DFT results

compound & symmetry & system & theory & remark & result \\
\hline
layered hexagonal (held flat) AlN with Be on 8.33% of the cation sites and O on 8.33% of the anion sites & - & stress-free, one quasi-random Al44Be4N44O4 cell & PBEsol & not checked against measurements & lattice constant a 3.273 Å; lattice constant c 4.140 Å \\
freestanding HfO$_2$ membrane with (001) faces and 6 cation layers, derived from the tetragonal P42/nmc polymorph & - & indexed on a 3.6 × 3.6 × 5.2 Å cell, bare & one-shot HSE06 on r²SCAN+rVV10 orbitals and geometries & not checked against measurements; the k-mesh can miss a band edge & ionisation energy (mean of both faces) 8.46 eV; electron affinity (mean of both faces) 2.96 eV; calculated band gap (counting any surface states) 5.5 eV \\
a-SiO$_2$ with a surface OH coverage of 4.1 per nm² & - & reaction O-[C6H15Si]* + MoO2Cl2 → O-MoOCl2(O[C6H15Si])* at a full inhibitor layer of butyl(dimethylamino)dimethylsilane (bound by SiMe2(nBu)(NMe2) + H* → SiC6H15* + C2H7N; 2.1 per nm²), less one molecule per cell,, 1.45 nm² cell, gas at 10 Pa & transition-state theory on r²SCAN+rVV10 & not checked against measurements; an unconfirmed saddle; one patch of a glass that a learned potential made; the slab has a lower form; with estimated vibrations & log10 of the prefactor of the reaction from the adsorbed state in s⁻¹ (400 °C) 11.8; log10 of the rate constant of the reaction from the adsorbed state in s⁻¹ (400 °C) 1.0 \\
reaction AlH2(Cp)* → AlH(Cp)* + H* on Al/Ni-terminated NiAl(110) & - & - & RPBE//rev-vdW-DF2 & no saddle, as the path falls straight to the products & energy of the proposed path's top above the adsorbed reactant 0.13 eV; energy of the proposed path's top relative to the gas-phase reactant -1.16 eV \\
wet-etch step in which aqueous F⁻ breaks the Si-O bond of the SiO$_2$ cluster model Si(OH)$_2$F-OSi(OH)$_3$ & - & 3 further explicit waters, etchant at 1 mol/L, associative path & PBE0-D3(BJ)/SMD//B3LYP-D4 & this method missed its lab check & Gibbs energy of the reactant complex relative to the separated reactants (25 °C) -16.9 kJ/mol; Gibbs energy of the first transition state relative to the separated reactants (Si-F forms, 25 °C) 13.1 kJ/mol; Gibbs energy of the intermediate relative to the separated reactants (adduct, 25 °C) -9.3 kJ/mol; Gibbs energy of the second transition state relative to the separated reactants (Si-O breaks, 25 °C) 51.1 kJ/mol; Gibbs energy of the product complex relative to the separated reactants (25 °C) 1.0 kJ/mol \\
fluorine-doped silicate glass (SiOF) with 7 at% F (Si$_{36}$F$_8$O$_{68}$ supercell) & - & one HF molecule, at one cell's bottleneck, centred 2.65 Å from the nearest atom of the undisturbed glass, closest contact H to O 2.19 Å & r²SCAN+rVV10 & the glass is a bond-switching model; the gas only turns or shifts at the saddle & length of the hop over the barrier 0.5 Å; largest net move of an atom of the glass in the hop over the barrier 0.3 Å; barrier of that single hop from its shallower side (at coarser settings) 0.08 eV; barrier of that single hop from its deeper side (at coarser settings) 0.10 eV \\
anatase TiO2 & - & (100) film at +2% biaxial strain, space group Imma, the ideal anatase cell's axes & r²SCAN+rVV10 & not checked against measurements & lattice constant a 3.713 Å; lattice constant b 3.850 Å; lattice constant c 9.719 Å; volume per formula unit 34.73 Å³ \\
interstitial O at the Si-terminated CoSi$_2$(111)/Ti(0001) coincidence interface & - & one solute atom per 0.86 nm², matched at 7:12 surface cells, rotated by 10.9°, Ti strained by -2.2% and -2.2% & PBEsol & not checked against measurements; an idealized interface, with no sites tried inside the Ti; the partner has distorted; the interface was relaxed in a higher electronic state & segregation energy from an interstitial site in bulk CoSi2 (negative if bound) (most stable site) -4.87 eV \\
isolated Mo adatom on Co(0001) whose top layer contains Sb at a fraction of 1/4 & - & - & RPBE & the same calculation in r2SCAN+rVV10 missed its lab check on metal adatoms; the added element's arrangement is assumed; one such structure, met by chance & adsorption energy from the free atom, once it has entered or rearranged the surface -4.922 eV \\
sphalerite-type GaN with Ca and Nb occupying 4.17% and 2.08% of the cation sublattice, respectively & - & stress-free, one quasi-random Ga45Ca2NbN48 cell & PBEsol & the same calculation in HSE06 missed its lab check & calculated band gap (counting any defect levels) 1.2 eV \\
wurtzite CoO(0001) with 5.7 bridging OH per nm² (a model of cobalt's native oxide) & - & reaction C6H6N* + H2O → aniline + OH* at a full inhibitor layer of aniline (bound by aniline + OH* → C6H6N* + H2O; 3.6 per nm²), 1.40 nm² cell & HSE06-D3(BJ)//r²SCAN+rVV10 & r2SCAN+rVV10 missed its lab check on layers' densities and losses; includes a rearrangement of the surface & activation barrier (from the adsorbed state) 0.37 eV \\
clean (110) surface of GaSb & - & reaction Zn (adatom) + Ga (top layer) → Zn (top layer) + Ga (adatom) (an adatom's exchange into the top layer), 1.58 nm² cell & RPBE//r²SCAN+rVV10 & not checked against measurements & reaction energy 0.19 eV \\
anatase TiO$_2$ supercell of 8 formula units with 1 Ca and 2 Ta substituting for Ti & - & lowest arrangement found, stress-free, space group P1, the ideal anatase cell's axes a ≤ b & LDA & not checked against measurements; the cell is polar, so this may be a frozen ferroelectric's response; includes local shifts around the defects & ionic polarization from formal charges 9.7 μC/cm² \\
Pca2₁ ZrO$_2$ with 6.25% Sc on cation sites, compensated by vacancies on 1.56% of O sites & - & (111) film at -1% biaxial strain, one quasi-random Zr30Sc2O63 cell, uniform polarization reversal through the tetragonal structure & r2SCAN & not checked against measurements; probably an upper bound & switching barrier 28.4 meV per formula unit \\
amorphous multicomponent oxide with In, Ga and Zn cations in a mole ratio of 4:1:1 & - & Zn atom (bonded to 4 O; 3.16 Å from the defect) at interstitial H (charge -1; as H on metal; nearest metals In at 1.9 Å, In at 2.2 Å, In at 2.5 Å, In at 2.6 Å and Zn at 3.2 Å) & r2SCAN & such values missed their lab check; a learned potential made the glass; usually not the lowest form at this charge; includes a lasting rearrangement of the glass & quadrupole coupling C_Q of ⁶⁷Zn 7.7 MHz; field-gradient asymmetry η 0.84 \\
Mg substituting for one Al atom at a depth of 2.1 Å in Al/Co-terminated CoAl(110) & - & - & rev-vdW-DF2 & this method missed its lab check on pure metals & substitution energy (Mg taken from solid Mg, Al returned to solid Al) 1.62 eV; segregation energy (from the like site 4.1 Å deep, negative if this site is favored) 0.15 eV \\
the reaction C2* → 2 C* on Ni/Si-terminated NiSi(010) (axes b < a < c) & - & - & optB88-vdW//rev-vdW-DF2 & the same calculation in rev-vdW-DF2 missed its lab check; the surface itself rearranges & activation barrier from the adsorbed reactant 1.41 eV \\
bare TiN(100) surface & - & tricarbonyl(trimethylenemethane)ruthenium adsorbed on a full inhibitor layer of butanethiol (bound by BuSH → C4H9S* + ½ H2; 5.6 per nm²), 1.78 nm² cell, gas at 10 Pa & transition-state theory on r²SCAN+rVV10 & not checked against measurements; its electronic state is in doubt; the reference layer relaxed to a lower form; with estimated vibrations & log10 of the equilibrium fractional coverage by the intact molecule, ignoring reactions (250 °C) -11.5 \\
gaseous CH2SiH3 & - & name: silylmethyl radical & PBE0-D3(BJ)//ωB97X-D3(BJ) & not checked against measurements & vertical ionization energy 9.43 eV; adiabatic ionization energy (the cation is rearranged) 6.98 eV; vertical electron affinity 0.59 eV; anion vertical detachment energy 1.17 eV \\
InAs (F-43m) with S on 6.25% of the As sites (1.1×10²¹ cm⁻³) & - & periodic array of neutral dopants, at the undoped r2SCAN+rVV10 lattice, no spin-orbit coupling & r2SCAN & the same calculation in HSE06 missed its lab check & calculated change in the band gap (undoped host with as many electrons in jellium) -0.015 eV \\
β-Si$_3$N$_4$(0001) terminated with 6.0 NH$_2$ and 6.0 NH groups per nm² & - & reaction N-H* + SiI4 → N-SiI3* + HI (first ligand exchange), 1.50 nm² cell & rev-vdW-DF2//r²SCAN+rVV10 & r2SCAN+rVV10 missed its lab check on barriers; a lower path may exist & activation barrier (from the adsorbed state) 1.00 eV; transition-state energy (relative to the separated reactants) 0.55 eV; reverse barrier (from the adsorbed products) 1.16 eV; overall barrier (largest rise from any state to a later one, desorption included) 1.00 eV \\
reaction 23/2 NiAl(s) + Ni(iPr-dad)2(g) → 5/2 Ni5Al3(s) + 4 AlN(s) + 8 C(s) + 8 CH4(g) & - & iPr-dad: 1,4-diisopropyl-1,4-diazabutadiene & r²SCAN+rVV10//rev-vdW-DF2 & this method missed its lab check, putting depositions too far uphill & electronic reaction energy -13.68 eV; reaction free energy with each gas at 1 bar (200 °C) -18.25 eV; reaction free energy with each gas at 1 bar (300 °C) -19.06 eV; reaction free energy with each gas at 1 bar (400 °C) -19.84 eV \\
isolated neutral Si–Bi atom pair & - & lowest electronic state found, head-on collision, by centre-of-mass energy & scalar-relativistic Hartree-Fock & not checked against measurements & distance of closest approach (at 300 eV) 0.845 Å; distance of closest approach (at 1000 eV) 0.598 Å; distance of closest approach (at 3000 eV) 0.4142 Å \\
isolated neutral Co–Re atom pair & - & lowest electronic state found, relative to the separate atoms & scalar-relativistic PBE0 & not checked against measurements; lacks spin-orbit coupling, which matters here & interaction energy (1 Å apart) 132.6 eV; interaction energy (1.1 Å apart) 78.23 eV; interaction energy (1.2 Å apart) 45.65 eV; interaction energy (1.3 Å apart) 26.35 eV; interaction energy (1.4 Å apart) 15.09 eV; interaction energy (1.5 Å apart) 8.624 eV \\
the reaction Ta(N(CH3)2)4* → Ta(N(CH3)2)3* + N(CH3)2* on N-terminated ε-TaN(10-11) & - & - & rev-vdW-DF2 & this method puts whole depositions too far uphill & reaction energy (each species adsorbed separately) -1.59 eV \\
an isolated pair of neutral Ga and Ta atoms & - & lowest electronic state found, positive if the Ta end is positive & scalar-relativistic r²SCAN & - & dipole moment (0.8 Å apart) 4.47 D; dipole moment (0.9 Å apart) 5.23 D; dipole moment (1 Å apart) 5.08 D; dipole moment (1.1 Å apart) 4.81 D; dipole moment (1.2 Å apart) 4.51 D; dipole moment (1.3 Å apart) 2.83 D \\
HCN_ads → CN_ads + H_ads on silicon-terminated TaSi$_2$(10$\bar{1}$2) & - & - & rev-vdW-DF2 & the surface itself rearranges & C-H distance in the transition state (breaking bond) 1.55 Å; magnitude of the transition state's imaginary frequency (rigid slab) 758 cm-1; net Bader charge on the adsorbate in the transition state -1.52 e; zero-point correction to the forward barrier -0.18 eV \\
elementary step MoOF$_3$* + * → MoOF$_2$* + F* on Mo(110) & - & - & optB88-vdW//rev-vdW-DF2 & the same calculation in rev-vdW-DF2 missed its lab check & activation barrier from the adsorbed reactant 0.41 eV \\
gas-phase dissociative electron attachment e⁻ + SnCl3(NEt2) → SnCl3 + NEt2⁻ & - & - & r²SCAN-D4//ωB97X-D3(BJ) & not checked against measurements & thermochemical threshold energy at 0 K 1.61 eV \\
hexagonal molybdenum phosphide & #187 & suspended (0001)-oriented film, 1.75 nm in thickness,, 11 atomic layers, both faces Mo-terminated, 300 K, current along [11-20] & r2SCAN & not checked against measurements & ballistic conductance per width (Fermi level shifted by -0.2 eV) 14.2 G₀/nm; ballistic conductance per width (Fermi level shifted by -0.1 eV) 12.7 G₀/nm; ballistic conductance per width (Fermi level shifted by +0.1 eV) 11.6 G₀/nm; ballistic conductance per width (Fermi level shifted by +0.2 eV) 12.1 G₀/nm \\
Ge–O bond cleavage in Ge(OH)$_2$F-OGe(OH)$_3$ (a cluster model of GeO$_2$) by HCl in aqueous solution & - & 3 further explicit waters, etchant at 1 mol/L, its parts already together, associative path & ωB97M-V/SMD//B3LYP-D4 & this method missed its lab check & Gibbs energy of the reactant complex relative to the separated reactants (25 °C) 10.2 kJ/mol; Gibbs energy of the first transition state relative to the separated reactants (Ge-Cl forms, 25 °C) 12.6 kJ/mol; Gibbs energy of the first intermediate relative to the separated reactants (adduct, 25 °C) 1.1 kJ/mol; Gibbs energy of the second transition state relative to the separated reactants (H transfer, 25 °C) 9.9 kJ/mol; Gibbs energy of the second intermediate relative to the separated reactants (adduct, 25 °C) 6.0 kJ/mol; Gibbs energy of the third transition state relative to the separated reactants (Ge-O breaks, 25 °C) 25.6 kJ/mol \\
5-layer stack of WSe2 in AbA BcB AbA BcB CaC stacking & - & sites lettered from the bottom, anions in capitals & optB86b-vdW & not checked against measurements & mean electrostatic potential at layer 2's atoms minus layer 1's (from the bottom) -39.3 mV; mean electrostatic potential at layer 3's atoms minus layer 2's (from the bottom) 47.7 mV; mean electrostatic potential at layer 4's atoms minus layer 3's (from the bottom) -49.7 mV; mean electrostatic potential at layer 5's atoms minus layer 4's (from the bottom) -58.6 mV \\